| Crystal | Space group | Case | Theory | Remark | Result | expt. |
|---|---|---|---|---|---|---|
| pseudobrookite-type Al₂TiO₅ | - | Sn substituting for Al, 1/12 substitution | DFT-LDA | doubtful: it includes the strain energy of another functional's geometry | substitution energy 6.1 eV | - |
| BeHg6Te7 | R3 | neutral Be interstitial, 28-atom cell | B3PW91 | doubtful | calculated widest gap near the Fermi level 0.798 eV; calculated gap between filled and empty levels 0.798 eV | - |
| InGaS3 | P61 | Nb substituting for In, 1 in 6 | r²SCAN+D3(BJ) | - | net spin moment of the cell 2 μB; largest spin moment on one atom 1.228 μB | - |
| In4AlP4Sb | Cm | - | MACE-MPA-0 (machine-learned potential) | - | shear modulus (Hill average) 24.75 GPa; Young's modulus (Hill average) 65.78 GPa; elastic constant C11 103.6 GPa; elastic constant C12 49.00 GPa; elastic constant C13 39.95 GPa; elastic constant C33 111.0 GPa | - |
| Zr₂Rh₂Au | P4/mbm, #127 | (100) face, 7.3 Å thin film | HISS | - | calculated band gap 0.0 eV | - |
| Ca₂PdAu | - | slab model of the (110) surface, roughly 10 Å in thickness, outermost Ca sites occupied by Ba | DFT (r2SCAN) | - | work function 2.0 eV | - |
| TiIrAu | - | slab model of the (100) surface, approximately 13 Å thick, indexed in the ordered unit cell, with Pt on the outermost Au sites | vdW-DF3-opt1 | - | work function 5.0 eV | - |
| BaNiO₃ | P6₃mc, #186 | Ca substituting for Ba, 1/6 substitution | DFT (r2SCAN) | doubtful | substitution energy 0.8 eV | - |
| Ti₂Mo₃ | R3̄m, #166 | (112̄0) face, 11.0 Å thin film | PET-OMat-S (machine-learned potential) | - | surface energy 2.2 J/m² | - |
| Au₄Ag | I4/m, #87 | - | DFT (r2SCAN) | - | lattice constant a 6.500 Å; lattice constant c 4.136 Å | - |
| Hf₂Nb₂CN₃ | P2/m, #10 | - | hybrid DFT (HSE06) | - | density of states within about 0.4 eV of the Fermi level 0.309 states/eV per atom | - |
| Hf₃Zr₃CN₅ | Pmm2, #25 | O substituting for N (site 3 of 5), 1/10 substitution | DFT (r2SCAN) | - | substitution energy -1.5 eV | - |
| Y₃Sc₂InN₆ | P4mm, #99 | neutral antisite Y on the In sublattice, 48-atom supercell, elemental reference states | PET-OMat-S (machine-learned potential) | - | defect formation energy -4.2 eV | - |
| Mg₃Cd₃S₄Te₂ | P3m1, #156 | - | DFT (r2SCAN) | - | lattice constant a 4.248 Å; lattice constant c 20.92 Å | - |
| Ta₄Ni₃ | Cmmm, #65 | neutral vacancy on the Ta sublattice (14-fold site), 28-atom host supercell, Ni-rich regime | GAM | doubtful: it includes the strain energy of another functional's geometry | defect formation energy 2.6 eV | - |
| MgZrCo₄ | F4̄3m, #216 | Al substituting for Mg, 1/4 substitution | DFT (PBEsol) | - | substitution energy -0.8 eV | - |
| ScZr₂Rh₄Zn | R3̄m, #166 | - | r²SCAN+SOC | - | density of states within about 0.2 eV of the Fermi level 0.585 states/eV per atom | - |
| Hf₅Ti₂C₇ | P1̄, #2 | P substituting for C (site 2 of 4), 1/14 substitution | MS-PBEl | doubtful: it includes the strain energy of another functional's geometry | substitution energy 0.9 eV | - |
| Hf3Zn2In | - | (101) film, about 12 Å thick ({301} on the underlying tetragonal axes), with Al for the outermost Zn | HSEsol | - | density of states within about 0.2 eV of the Fermi level 0.649 states/eV per atom | - |
| La2Pt4AlSi3 | C222 | neutral Si interstitial, 30-atom cell | GAM | - | density of states within about 0.4 eV of the Fermi level 0.478 states/eV per atom | - |
| SnZnSSe | P3m1, #156 | 2D sheet, 2-layer slab | GLLB-SC | - | mean electron mass 0.61 electron masses | - |
| CV₂ | Pbcn, #60 | (001) face, 10.0 Å thin film | hybrid DFT (HSE06) | - | calculated band gap 0.0 eV | bulk VC0.5 (alloy, orthorhombic, Pbcn): band gap 0 eV (a metal, no gap) |
| theta-Al₂O₃ | C2/m, #12 | Ge substituting for Al (4-fold site), 1/24 substitution | DFT (PBEsol) | - | substitution energy 5.6 eV | - |
| Sr₃ScTi₂O₉ | P3̄m1, #164 | neutral vacancy on the Sr sublattice (site 1 of 2), 30-atom supercell, elemental reference states | PET-OMAD-S (machine-learned potential) | - | defect formation energy 9.5 eV | - |
| Nb₅GaSn₂ | C2/c, #15 | neutral vacancy on the Nb sublattice (15-fold site), 32-atom supercell, elemental reference states | DFT (r2SCAN) | - | defect formation energy 2.3 eV | - |
| Ba₂Pt₃ZnSi₄ | C222, #21 | La substituting for Ba, 1/6 substitution | hybrid DFT (HSE06) | - | substitution energy -1.8 eV | - |
| Ni₃Sn | I4/mmm, #139 | (100) face, 5.6 Å thin film | DFT (PBEsol) | - | surface energy 1.9 J/m² | - |
| Sc₄PdCu₂Ga | R3̄m, #166 | neutral antisite Cu on the Pd sublattice, supercell size: 32 atoms | vdW-DF3-opt2 | - | density of states within about 0.4 eV of the Fermi level 0.780 states/eV per atom | - |
| InAl₃P₂As₂ | P4̄m2, #115 | Be substituting for Al (next to 2 As and 2 P), 1/12 substitution | DD-RSH-CAM | doubtful: the k-mesh, or the interpolation on it, may be too coarse | net spin moment of the cell 1 μB; largest spin moment on one atom 0.124 μB | - |
| LaCo₂Pt₂Si | Cmmm, #65 | - | OFR2 | - | net moment 0.3 μB per atom | - |
| Cs2Ni3S4 | Fmmm | (110) surface, 5.0 Å film | r²SCAN+rVV10 | - | net moment 0.2 μB per atom | - |
| B₄P₃As | P3m1, #156 | - | optPBE-vdW | doubtful: it includes the strain energy of another functional's geometry | energy of formation -0.3 eV per atom | - |